Calculations on intermetallic Hf<sub>3</sub>Pd<sub>2</sub>Al<sub>3</sub> in P-62m, No. 189 ([1-100] axis strained uniaxially by -1%) with r²SCAN yield a N(E) within ~0.2 eV of E<sub>F</sub> of 0.530 states/eV per atom. With LDA, we obtain for intermetallic Pd<sub>2</sub>Zn<sub>3</sub> in P-3m1, No. 164 (+3% biaxial (0001) strain at constant perpendicular cell length) a N(E) within ~0.2 eV of E<sub>F</sub> of 0.370 states/eV per atom, an energy relative to the unstrained structure of 24.21 meV/atom and a mean biaxial stress (tension positive) of 8.037 GPa. With LDA (VWN), we obtain for TiNb<sub>3</sub>C<sub>2</sub>P<sub>2</sub> in P3m1, No. 156 a N(E) within ~0.2 eV of E<sub>F</sub> of 0.276 states/eV per atom. With r²SCAN+rVV10, we obtain for scandium iridium cobalt boride (ScIrCoB<sub>2</sub>) in I-4m2, No. 119 a N(E) within ~0.2 eV of E<sub>F</sub> of 0.422 states/eV per atom.